Q: What does transition-state theory on rev-vdW-DF2//r2SCAN+rVV10 give for the reaction Hf(MeCp)2Me(OMe) → C14H19HfO* + H* (by C-H scission; Hf(MeCp)2Me(OMe) = methoxo(methyl)bis(methylcyclopentadienyl)hafnium) at a full inhibitor layer of butanal (bound by butanal → C4H7O* + ½ H2; 3.8 per nm²), less one molecule per cell, on clean Ru(0001) (1.57 nm² periodic slab, gas held at 10 Pa) (remark: not checked against measurements; assumes that the H is carried off; with estimated vibrations)?
A: The log10 of the net rate per site in s⁻¹, ignoring competing reactions (150 °C) is -4.5, the log10 of the net rate per site in s⁻¹, ignoring competing reactions (250 °C) is -4.5 and the log10 of the net rate per site in s⁻¹, ignoring competing reactions (350 °C) is -4.5.

Task: estimate the transition-state theory on HSE06-D3(BJ)//r2SCAN+rVV10 result for the reaction Ru(tmm)(CO)3 → Ru(tmm)(CO)2* + CO (Ru(tmm)(CO)3 = tricarbonyl(trimethylenemethane)ruthenium) on amorphous SiO2 surface with 4.1 F atoms per nm² (1.45 nm² periodic slab, gas held at 10 Pa) (remark: r2SCAN+rVV10 missed its lab check on sticking probabilities; a lower path may exist; one patch of a glass that a learned potential made; the slab has a lower form).
Answer: log10 of the net rate per site in s⁻¹, ignoring competing reactions (150 °C) -16.8, log10 of the net rate per site in s⁻¹, ignoring competing reactions (250 °C) -13.5, log10 of the net rate per site in s⁻¹, ignoring competing reactions (350 °C) -11.3 and log10 of the net rate per site in s⁻¹, ignoring competing reactions (450 °C) -9.6

Q: What does transition-state theory on rev-vdW-DF2//r2SCAN+rVV10 give for the reaction HfCp(OMe)3 → Hf(C5H5)(OMe)2* + OMe* (HfCp(OMe)3 = (cyclopentadienyl)trimethoxohafnium) on amorphous HfO2 with 6.7 OH per nm² (1.19 nm² cell, gas at 10 Pa) (remark: this method missed its lab check on sticking probabilities; a lower path may exist; one patch of a glass that a learned potential made; the product can fall back, so it assumes a further step that takes 1 s; with estimated vibrations)?
A: The log10 of the net rate per site in s⁻¹, ignoring competing reactions (150 °C) is -3.2, the log10 of the net rate per site in s⁻¹, ignoring competing reactions (250 °C) is -2.8, the log10 of the net rate per site in s⁻¹, ignoring competing reactions (350 °C) is -5.3 and the log10 of the net rate per site in s⁻¹, ignoring competing reactions (450 °C) is -7.3.

Q: What does transition-state theory on optB88-vdW//r2SCAN+rVV10 give for the reaction Hf(OiPr)4 → C12H27HfO4* + H* (by C-H scission; Hf(OiPr)4 = tetraisopropoxohafnium) at a full inhibitor layer of butanethiol (bound by BuSH → C4H9* + S* + ½ H2; 2.7 per nm²) on clean W(110) (1.48 nm² periodic slab, gas held at 10 Pa) (remark: not checked against measurements; an unconfirmed saddle; assumes that the H is carried off; its electronic state is in doubt; with estimated vibrations)?
A: The log10 of the net rate per site in s⁻¹, ignoring competing reactions (150 °C) is -5.3, the log10 of the net rate per site in s⁻¹, ignoring competing reactions (250 °C) is -5.5 and the log10 of the net rate per site in s⁻¹, ignoring competing reactions (350 °C) is -5.6.

Q: What does transition-state theory on rev-vdW-DF2//r2SCAN+rVV10 give for the reaction Mo(CO)6 → Mo(CO)5* + CO at a full inhibitor layer of butyltrihydroxysilane (bound by Si(nBu)(OH)3 + NH2* → SiC4H11O3* + NH3; 3.4 per nm²) on amorphous Si3N4 with 4.3 NH2 and 4.3 NH per 100 Å² of surface (1.16 nm² periodic slab, gas held at 10 Pa) (remark: not checked against measurements; from a constrained structure, not a true saddle; its edge-sharing tetrahedra may be unusually reactive; one patch of a glass that a learned potential made; the final products' energy is unknown; the slab has a lower form; with estimated vibrations)?
A: The log10 of the net rate per site in s⁻¹, ignoring competing reactions (150 °C) is -49.6, the log10 of the net rate per site in s⁻¹, ignoring competing reactions (250 °C) is -40.2 and the log10 of the net rate per site in s⁻¹, ignoring competing reactions (350 °C) is -33.8.

Q: What does transition-state theory on HSE06-D3(BJ)//r2SCAN+rVV10 give for the reaction Zr(NMe2)4 → Zr(NMe2)3* + NMe2* (Zr(NMe2)4 = tetrakis(dimethylamido)zirconium) on amorphous Al2O3 with 7.2 OH/nm² (1.11 nm² periodic slab, gas held at 10 Pa) (remark: r2SCAN+rVV10 missed its lab check on sticking probabilities; crowded by its periodic images; includes a surface proton's move; one patch of a glass that a learned potential made; other bonds change too; the product can fall back, so it assumes a further step that takes 1 s; the saddle may be that of another motion; the slab has a lower form; with estimated vibrations)?
A: The log10 of the net rate per site in s⁻¹, ignoring competing reactions (150 °C) is -9.6, the log10 of the net rate per site in s⁻¹, ignoring competing reactions (250 °C) is -8.6, the log10 of the net rate per site in s⁻¹, ignoring competing reactions (350 °C) is -10.5 and the log10 of the net rate per site in s⁻¹, ignoring competing reactions (450 °C) is -12.0.

Task: estimate the transition-state theory on optB88-vdW//r2SCAN+rVV10 result for the reaction F* + HfCl4 → Cl* + HfFCl3 on TiN(111), with a full layer of F in the places of the next N (0.93 nm² cell, gas at 10 Pa) (remark: r2SCAN+rVV10 missed its lab check on sticking probabilities).
Answer: log10 of the net rate per site in s⁻¹, ignoring competing reactions (150 °C) -8.7, log10 of the net rate per site in s⁻¹, ignoring competing reactions (250 °C) -7.1, log10 of the net rate per site in s⁻¹, ignoring competing reactions (350 °C) -6.1 and log10 of the net rate per site in s⁻¹, ignoring competing reactions (450 °C) -5.3